| Formula | Symmetry | Method | Result |
|---|---|---|---|
| NaCo₂InF₈ | Cmmm | r²SCAN+U | net magnetization 0.00 μ_B/atom |
| BaMg₂AgZn | I4mm | r²SCAN | λ_dip (reflectance) 620 nm; minimum reflectance of the dip 63 % |
| C₁₅H₁₈N₄O₃ | P2₁ | r²SCAN+rVV10 | computed bandgap energy 3.39 eV |
| C₁₀H₁₈N₂NiO₈ | P2₁/c | r²SCAN+rVV10 | electric field gradient V_zz at N -7.32 ×10²¹ V/m²; η of the EFG at N 0.09; size of the N NMR quadrupolar coupling C_Q 3.62 MHz; highest N NQR frequency 2.79 MHz; electric field gradient V_zz at Ni -2.33 ×10²¹ V/m²; η of the EFG at Ni 0.06 |
| CdMnInCl₅ | C2/c | r²SCAN+U+rVV10 shifted to the HSE06 gap | long-wavelength refractive index 1.89; ion-clamped dielectric constant 3.56; index of refraction at 589 nm 1.94; optical birefringence (λ → ∞) 0.026; birefringence at a wavelength of 589 nm 0.028; Abbe number (ν_d) 23 |
| Fr₂PtH₄ | I4/mmm | r²SCAN+rVV10 shifted to the HSE06 gap | energy at which direct absorption first reaches 1 per micrometre 3.47 eV; computed absorption onset energy minus bandgap 0.27 eV; energy at which direct absorption first reaches 10 per micrometre 4.02 eV; coefficient of direct absorption for 589 nm light 0.00 per μm; ideal solar cell efficiency η (thickness L = 0.5 μm, direct absorption) 1.2 % |
| CsK2BO3 | Pmmn | r²SCAN | distance to the convex hull 0.0 meV per atom; cohesive energy 4.53 eV/atom; crystal density 3.50 g/cm^3 |
| Ba₄ZnPu₃O₁₂ | P1̄ | r²SCAN+U | magnetisation μ_0M 0.15 T |